First-principles data

monoclinic Cu2CdGeSeTe3 [Cm] (biaxially strained by +0.75% in the (001) plane) was studied in MACE-MPA-0 (machine-learned potential), where its energy relative to the unstrained cell equals 0.501 meV/atom and its mean in-plane stress, positive in tension equals 0.379 GPa.
Within DFT-LDA, half-Heusler TaFeSb [F-43m] (+0.8% biaxial strain in the (111) plane) is found to have an energy relative to the unstrained cell of 2.043 meV/atom and a mean in-plane stress, positive in tension of 2.580 GPa.
Within rigid-ion Morse (force field), tetragonal Mg4ZnO5 [I4/mmm] (biaxially strained by +2.4% in the (001) plane) is found to have an energy relative to the unstrained cell of 9.957 meV/atom and a mean in-plane stress, positive in tension of 6.610 GPa.
Within GGA-PBEsol, tetragonal Ga3P2As [I-4m2] (biaxially strained by -3% in the (001) plane) is found to have an energy relative to the unstrained cell of 17.40 meV/atom and a mean in-plane stress, positive in tension of -4.400 GPa.
hexagonal tungsten silicide [P6_222] (biaxially strained by +2% in the (10-10) plane) was studied in AM05, where its energy relative to the unstrained cell equals 17.63 meV/atom and its mean in-plane stress, positive in tension equals 10.39 GPa.
Within PBEsol+D3, Mg5SeTe4 [I-4m2] (-3% biaxial strain in the (001) plane, other dimensions held) is found to have an energy relative to the unstrained cell of 16.97 meV/atom and a mean in-plane stress, positive in tension of -3.033 GPa.
Within EAM (force field), Pd5Ag3 [Cmmm] (+1.6% uniaxial strain along [010]) is found to have an energy relative to the unstrained cell of 0.788 meV/atom and a uniaxial stress, positive in tension of 1.031 GPa.
Within SevenNet-0 (machine-learned potential), triclinic MgIn2SeS3 [P1] (under uniaxial strain of +1.2% in the [100] direction) is found to have an energy relative to the unstrained cell of 0.272 meV/atom and a uniaxial stress, positive in tension of 0.272 GPa.
Within MACE-MPA-0 (machine-learned potential), K3ScCl6 [R-3] (+2.4% uniaxial strain along [0001]) is found to have an energy relative to the unstrained cell of 0.959 meV/atom and a uniaxial stress, positive in tension of 0.403 GPa.
Al2PSb [R3m] (+2.25% uniaxial strain along [0001]) was studied in vdW-DF2, where its energy relative to the unstrained cell equals 4.359 meV/atom and its uniaxial stress, positive in tension equals 2.366 GPa.
CaWO4 [I41/a] (+2.25% shear strain between [001] and [110]) was studied in r²SCAN, where its energy relative to the unstrained cell equals 0.697 meV/atom and its shear stress equals 0.763 GPa.
Within GGA-PBEsol, Si2N2O [Cmc21] (-1.5% uniaxial strain along [001], other dimensions held) is found to have an energy relative to the unstrained cell of 2.754 meV/atom and a uniaxial stress, positive in tension of -4.617 GPa.
Within r²SCAN, rhombohedral BaCa2SeO6 [R-3] (biaxially strained by +2% in the (0001) plane) is found to have an energy relative to the unstrained cell of 8.229 meV/atom and a mean in-plane stress, positive in tension of 4.463 GPa.
Within GGA-PBEsol, HgZn4Se2Te3 [R3m] (-1.2% uniaxial strain along [11-20]) is found to have an energy relative to the unstrained cell of 0.607 meV/atom and a uniaxial stress, positive in tension of -0.657 GPa.
Within r2SCAN+rVV10, moganite (SiO2) [C2/c] (+3% biaxial strain in the (100) plane, other dimensions held) is found to have an energy relative to the unstrained cell of 4.578 meV/atom and a mean in-plane stress, positive in tension of 1.840 GPa.
Within GGA-PBEsol, orthorhombic Ba6SrCa2Zn3 [Cmm2] (biaxially strained by +3% in the (001) plane) (remark: doubtful) is found to have an energy relative to the unstrained cell of 6.948 meV/atom.
Within r²SCAN, galena (PbS) [Fm-3m] (+2% biaxial strain in the (111) plane, other dimensions held) is found to have an energy relative to the unstrained cell of 8.256 meV/atom and a mean in-plane stress, positive in tension of 2.381 GPa.
Within HSE, orthorhombic cobalt monoboride [Pnma] (applied [001]–[010] shear of +1.5%) is found to have an energy relative to the unstrained cell of 1.264 meV/atom and a shear stress of 3.632 GPa.
akimotoite (magnesium metasilicate) (applied [11-20]–[0001] shear of +4.5%) was studied in r2SCAN+D3(BJ), where its energy relative to the unstrained cell equals 6.315 meV/atom and its shear stress equals 5.183 GPa.
orthorhombic CaCdCu4O6 [Pmm2] (biaxially strained by -3% in the (100) plane) was studied in PET-OMAD-S (machine-learned potential), where its energy relative to the unstrained cell equals 5.880 meV/atom and its mean in-plane stress, positive in tension equals -2.762 GPa.
Mg2SnSiN4 [I-42m] (-4.5% uniaxial strain along [100]) was studied in r²SCAN, where its energy relative to the unstrained cell equals 8.088 meV/atom and its uniaxial stress, positive in tension equals -4.358 GPa.
Within r²SCAN, rhombohedral Cd5Se3Te2 [R3m] (under uniaxial strain of +1.5% in the [0001] direction) is found to have an energy relative to the unstrained cell of 1.237 meV/atom and a uniaxial stress, positive in tension of 0.850 GPa.
monoclinic strontium metatantalate [C2/m] (applied [100]–[010] shear of +2.4%) was studied in r²SCAN, where its energy relative to the unstrained cell equals 1.285 meV/atom and its shear stress equals 1.168 GPa.
MgZnHgO3 [P2/m] (+2% uniaxial strain along [001]) was studied in r²SCAN, where its energy relative to the unstrained cell equals 0.860 meV/atom and its uniaxial stress, positive in tension equals 1.883 GPa.